DFT results

PET-OMAD-S (machine-learned potential) run on Hf2Ge (I4/mcm, no. 140) finished: lowest optical phonon at the zone centre (negative if imaginary) = 80.86 cm⁻¹